Calculated properties

We ran DFT-r2SCAN on Cs2AlH3F2 (Amm2) and found that its atomic volume is 20.4 A^3/atom.
We ran DFT-r2SCAN on Li substituting for Ni (Li_Ni) in NiFe2B2 (P4/mbm, tetragonal) (substituted fraction x = 1/8) and found that its electronic density of states near the Fermi level (within about 0.4 eV) is 0.523 states/eV per atom, its spin polarization P close to the Fermi level is -31.46 %, its total spin moment ms of the cell is 35.68 μ_B and its highest spin magnetic moment among all atomic sites is 2.187 μ_B.
We ran DFT (LDA) on CrLiRb2Br6 (10-10) (P-3m1, trigonal) (12.6 Å thick layer) and found that its magnetic moment is 0.30 μ_B/atom.
We ran HSE03 on Pt3Se4 (R-3m, rhombohedral) and found that its electronic density of states near the Fermi level (within about 0.4 eV) is 0.281 states/eV per atom.
We ran r2SCAN+SOC on As substituting for C (As_C) (site 6 of 6) in GeSi3C3Sn (P1, triclinic) (substituted fraction x = 1/12) and found that its electronic density of states near the Fermi level (within about 0.4 eV) is 0.132 states/eV per atom.
We ran HSE12s on a neutral Sb vacancy in In3SbSe2 (I4/mmm) (30-atom cell) and found that its electronic density of states near the Fermi level (within about 0.4 eV) is 0.242 states/eV per atom.
We ran optB86b-vdW on AlInAsSb (110) (Pmn21, orthorhombic) (3.7 Å thick layer) and found that its ionisation energy is 5.31 eV.
We ran DFT-r2SCAN on SnTi2 (I4/mmm, tetragonal) and found that its electronic density of states near the Fermi level (within about 0.4 eV) is 0.931 states/eV per atom.
We ran DFT-PBEsol on a film, in (11-20) orientation, of In2CuNi2 (approximately 8 Å thick, indexed in the ordered unit cell, with Ag on the outermost In sites) and found that its vacuum work function is 4.49 eV.
When InKS (001) (Cmcm, orthorhombic) (15.0 Å thick layer) is calculated with DFT-PBEsol, the EA is 2.92 eV.
We ran HSE06+BSE on wurtzite BeO (P63mc) and found that its lowest direct exciton binding energy is 0.862 eV, its first bright exciton energy EX is 8.671 eV, its absorption edge at α = 10 μm⁻¹ is 8.467 eV, its 589 nm reflectivity is 7.244 %, its refractive index at a wavelength of 589 nm is 1.736 and its refractive index at a wavelength of 193 nm is 1.930. When BeO (P63mc) is measured, the exciton binding energy is 0.175 eV (wurtzite) and the refractive index is 1.719 (hexagonal, 293 K).
When Zn4Au3Rh2 (11-20) (P-3m1, trigonal) (8.6 Å thick layer) is calculated with DFT-HSE06 (remark: doubtful: it includes the strain energy of another functional's geometry), the surface energy γ is 1.30 J m⁻².
When Ga substituting for Zn (site 2 of 4) in Mg3AuZn8 (R3m) (12.5% Ga) is calculated with WC, the electronic density of states near the Fermi level (within about 0.4 eV) is 0.255 states/eV per atom.
We ran optPBE-vdW on Na3Ba3As2Bi (P-62m, hexagonal) and found that its directional harmonic mean hole mass ⟨1/mh*⟩⁻¹ is 0.252 mₑ.
When AgAu3Pd3 (10-10) (P63/m, hexagonal) (12.9 Å thick layer) is calculated with DFT-r2SCAN, the electronic density of states near the Fermi level (within about 0.2 eV) is 0.543 states/eV per atom.
When Sn2ZnNiPt2La3 (Amm2, orthorhombic) is calculated with DFT-HSE06 (remark: doubtful: it includes the strain energy of another functional's geometry), the ΔEf is -0.98 eV/atom.
When Ca4SrS5 (010) (C2/m, monoclinic) (8.1 Å thick layer) is calculated with DFT-PBEsol, the EA is 2.22 eV.
We ran DFT-HSE06 on GaKH2 (Cmcm, orthorhombic) and found that its calculated band gap Eg is 1.85 eV.
We ran DFT-HSE06 on a neutral Zn antisite on the Sn site (Zn_Sn) in Zn2SnMgO4 (Cm, monoclinic) (32-site supercell, all Δμ = 0 relative to the elemental phases) (remark: doubtful: it includes the strain energy of another functional's geometry) and found that its E_f is -1.75 eV.
When P substituting for N (next to 4 Hf, 1 Mo and 1 Ti) in Hf2TiMoN2 (Amm2) (1 in 8) is calculated with DFT-HSE06, the ΔE_sub is 2.87 eV.
We ran DFT (LDA) on Rb2PdH2 (I4/mmm) and found that its directional harmonic mean hole mass ⟨1/mh*⟩⁻¹ is 1.976 mₑ.
When KCO2H (100) (Cmcm, orthorhombic) (11.7 Å thick layer) is calculated with DFT-PBEsol, the EA is 2.60 eV.
We ran DFT-r2SCAN on Mn2CuCrO4F4 (Immm, orthorhombic) (remark: doubtful: it includes the strain energy of another functional's geometry) and found that its ΔH_mix relative to CuMnO2F2 (Cmmm) and CrMnO2F2 (Cmmm) is 13.89 meV/atom.
We ran AM05 on Mo substituting for W (Mo_W) in Al3W (Pmm2, orthorhombic) (substituted fraction x = 1/8) (remark: doubtful: it includes the strain energy of another functional's geometry) and found that its ΔE_sub is -0.39 eV.
We ran DFT-HSE06 on a neutral Ni-site vacancy (V_Ni) in CuNiRu (P3m1, trigonal) (27-atom supercell) and found that its electronic density of states near the Fermi level (within about 0.4 eV) is 0.750 states/eV per atom.
We ran DFT-r2SCAN on AlNiRuNb (110) (F-43m, cubic) (10.7 Å thick layer) and found that its surface energy γ is 2.03 J m⁻².
We ran DFT (LDA) on ScBa2O4 (001) (I4/mmm, tetragonal) (19.8 Å thick layer) and found that its vacuum work function is 4.50 eV.
We ran DFT-PBEsol on SrCu3Ge2 (C2/m) and found that its elastic-constant Debye temperature TD is 299.3 K.
We ran r2SCAN+D3(BJ) on Ti substituting for vanadium (Ti_V) (8-fold site) in V5B2C (I4/mcm, tetragonal) (x_Ti = 5%) and found that its electronic density of states near the Fermi level (within about 0.4 eV) is 0.483 states/eV per atom.
We ran DFT (LDA) on a neutral Ga-site vacancy (V_Ga) (next to 3 As and 1 P) in AlGa3PAs3 (P3m1, trigonal) (32-atom supercell) and found that its calculated maximum gap around the Fermi energy is 0.601 eV and its calculated electronic gap between occupied and empty levels is 0.000 eV.
When a film, in (110) orientation, of AlCo2Ru (thickness: approx. 8 Å) is calculated with DFT-PBEsol, the vacuum work function is 4.98 eV.
When Ca2Pd3Pt3Al4 (Cmmm) is calculated with vdW-DF2 (remark: doubtful), the electronic density of states near the Fermi level (within about 0.4 eV) is 0.314 states/eV per atom.